formula	symmetry	system	method	remark	result
quartz (SiO₂)	No. 154	Al_{Si}–Hᵢ	HSE06	Al_Si–H_i(-2) is lower with its parts further apart	transition level (0/2-) above E_v 6.56 eV; transition level (0/2-) below E_c 1.22 eV
rhombohedral ZnAl₁₀O₁₆	No. 160	Vac_{O}, crystallographic site 9b, atomic coordinates (0.19, 0.81, 0.02)	r²SCAN with HSE06 band edges	further charges may be stable	double donor level (2+/1+) above E_v 3.04 eV; double donor level (2+/1+) below E_c 3.37 eV; donor level (1+/0) above E_v 3.42 eV; donor level (1+/0) below E_c 2.99 eV
wolframite-type MgMoO₄	-	Gd_{Mg}	HSE06	further charges may be stable; 4f levels left out	donor level (1+/0) above E_v 3.45 eV; donor level (1+/0) below E_c 0.49 eV
baddeleyite-type HfO₂	-	Al_{Hf}–Vac_{O}	r2SCAN	at or just beyond a band edge in HSE06	triple acceptor level (2-/3-) above E_v 4.94 eV
Cd2Si2AsP3	C2	Si vacancy	HSE06	further charges may be stable	transition level (2-/4-) above E_v 1.72 eV; transition level (2-/4-) below E_c 0.19 eV
cubic SnS₂	No. 227	Sb_{Sn}	HSE06	-	donor level (1+/0) above E_v 1.56 eV; donor level (1+/0) below E_c 0.52 eV; acceptor level (0/1-) above E_v 1.63 eV; acceptor level (0/1-) below E_c 0.45 eV
wurtzite ZnO	-	Mg_{Zn}–Na_{Zn}	PBE0	a level of Mg_Zn–Na_Zn(0) may be missing	acceptor level (0/1-) above E_v 0.45 eV
silver tetrathioarsenate	Pmn21	Er on the Ag site, 2a (0, 0.15, 0)	r²SCAN with HSE06 band edges	further charges may be stable; 4f levels left out	transition level (2+/0) above E_v 0.95 eV; transition level (2+/0) below E_c 0.62 eV
monoclinic HfZrO₄	No. 7	Sr_{Hf}, ordered alloy phase	PBE0	-	transition level (0/2-) above E_v 1.57 eV
CdZn4Se5	R3m	Cr on Zn's site, site 3a at 0 0 0.8	r²SCAN with HSE06 band edges	further charges may be stable	donor level (1+/0) above E_v 0.54 eV; donor level (1+/0) below E_c 1.37 eV; acceptor level (0/1-) above E_v 1.73 eV; acceptor level (0/1-) below E_c 0.18 eV
RuMo2Se4	P-1	Mo vacancy, site 2i at 0.26 0.46 0.59	r²SCAN with HSE06 band edges	further charges may be stable	double acceptor level (1-/2-) above E_v 0.55 eV; double acceptor level (1-/2-) below E_c 0.37 eV
trigonal Cs₂HfF₆	No. 164	Fᵢ	HSE06	further charges may be stable	donor level (1+/0) above E_v 0.95 eV; donor level (1+/0) below E_c 8.63 eV; acceptor level (0/1-) above E_v 2.87 eV; acceptor level (0/1-) below E_c 6.71 eV
Ca3InP3	Pnma	P vacancy, site 4c at 0.25 0.25 0.63	DD-RSH-CAM	further charges may be stable	transition level (3+/1+) above E_v 0.28 eV; transition level (3+/1+) below E_c 1.55 eV; donor level (1+/0) above E_v 1.74 eV; donor level (1+/0) below E_c 0.08 eV
NaCl-type MgSe	-	Seᵢ	r²SCAN with HSE06 band edges	-	double donor level (2+/1+) above E_v 0.32 eV; double donor level (2+/1+) below E_c 2.33 eV; donor level (1+/0) above E_v 0.92 eV; donor level (1+/0) below E_c 1.74 eV
titanite-type CaGe₂O₅	No. 15	Vac_{O}, at (0, 0.07, 0.25) on a 4e lattice site	DD-RSH-CAM	further charges may be stable	transition level (2+/0) above E_v 4.49 eV; transition level (2+/0) below E_c 1.88 eV; transition level (0/2-) above E_v 5.36 eV; transition level (0/2-) below E_c 1.00 eV
ceria (CeO₂)	No. 225	Wᵢ	DD-RSH-CAM	-	transition level (6+/5+) above E_v 1.82 eV; transition level (6+/5+) below E_c 3.12 eV; transition level (5+/4+) above E_v 2.05 eV; transition level (5+/4+) below E_c 2.90 eV; transition level (4+/3+) above E_v 2.57 eV; transition level (4+/3+) below E_c 2.38 eV
trigonal Fr₃Lu(PO₄)₂	No. 164	Oᵢ	r²SCAN with HSE06 band edges	-	donor level (1+/0) above E_v 1.11 eV; donor level (1+/0) below E_c 4.97 eV; acceptor level (0/1-) above E_v 3.38 eV; acceptor level (0/1-) below E_c 2.70 eV; double acceptor level (1-/2-) above E_v 4.51 eV; double acceptor level (1-/2-) below E_c 1.57 eV
orthorhombic Ca₂SnO₄	No. 74	Oᵢ	HSE06	further charges may be stable	transition level (0/2-) above E_v 2.89 eV; transition level (0/2-) below E_c 0.85 eV
monoclinic Ag₂ZnIn₂S₅	No. 8	In_{Zn}	HSE06	-	donor level (1+/0) above E_v 1.22 eV; donor level (1+/0) below E_c 0.02 eV
monoclinic Cs₃Tb₂DyS₆	No. 12	Zr_{Dy}	r²SCAN+rVV10 with HSE06 band edges	further charges may be stable; 4f levels left out	donor level (1+/0) above E_v 2.50 eV; donor level (1+/0) below E_c 0.49 eV
rhombohedral Sr₄Se₃S	No. 166	Sᵢ	DD-RSH-CAM	further charges may be stable	transition level (0/2-) above E_v 3.29 eV; transition level (0/2-) below E_c 0.49 eV
triclinic Y₂MoO₃(SeO₃)₃	No. 2	Moᵢ	r²SCAN with HSE06 band edges	-	donor level (1+/0) above E_v 3.40 eV; donor level (1+/0) below E_c 0.78 eV; acceptor level (0/1-) above E_v 3.52 eV; acceptor level (0/1-) below E_c 0.67 eV
triclinic Ge₇Si₂₅	No. 1	N_{Ge}, at (0.87, 0.37, 0.75), Wyckoff 1a	r²SCAN with HSE06 band edges	further charges may be stable	acceptor level (0/1-) above E_v 0.47 eV; acceptor level (0/1-) below E_c 0.59 eV
orthorhombic InSbS₃	No. 62	Hᵢ	DD-RSH-CAM	-	transition level (1+/1-) above E_v 2.00 eV; transition level (1+/1-) below E_c 0.24 eV
Cu2SiTe3	Cc	interstitial Te	DD-RSH-CAM	further charges may be stable	transition level (0/2-) above E_v 0.79 eV; transition level (0/2-) below E_c 0.15 eV
orthorhombic KNa₂YSi₆O₁₅	No. 74	Vac_{O}, Wyck. 8h, x/a = 0, y/b = 0.12, z/c = 0.41	r²SCAN with HSE06 band edges	further charges may be stable	transition level (2+/0) above E_v 3.41 eV; transition level (2+/0) below E_c 3.30 eV
cristobalite-like GeSe2	I-42d	interstitial Ge	r²SCAN+rVV10 with HSE06 band edges	-	transition level (2+/0) above E_v 1.15 eV; transition level (2+/0) below E_c 1.22 eV; acceptor level (0/1-) above E_v 1.80 eV; acceptor level (0/1-) below E_c 0.57 eV; double acceptor level (1-/2-) above E_v 1.81 eV; double acceptor level (1-/2-) below E_c 0.56 eV
cubic diamond (C)	-	Sn_{C}	DD-RSH-CAM	-	donor level (1+/0) above E_v 0.44 eV; donor level (1+/0) below E_c 5.14 eV
SrCaO2	I41/amd	N on O's site	r²SCAN with HSE06 band edges	-	acceptor level (0/1-) above E_v 2.62 eV; acceptor level (0/1-) below E_c 2.40 eV
Cu2MgSiSe4	Pmn21	Cu vacancy	HSE06	-	acceptor level (0/1-) above E_v 0.11 eV; acceptor level (0/1-) below E_c 2.07 eV
orthorhombic C₅H₅AgClN₃O₃	No. 18	Vac_{N}, 4c lattice site at (0.07, 0.65, 0.17) in reduced coordinates	HSE06	-	donor level (1+/0) above E_v 0.83 eV; donor level (1+/0) below E_c 2.89 eV; acceptor level (0/1-) above E_v 2.67 eV; acceptor level (0/1-) below E_c 1.05 eV
fergusonite LaNbO4	C2/c	Ti on Nb's site	HSE06	-	double donor level (2+/1+) above E_v 0.85 eV; double donor level (2+/1+) below E_c 4.51 eV; transition level (1+/1-) above E_v 1.25 eV; transition level (1+/1-) below E_c 4.12 eV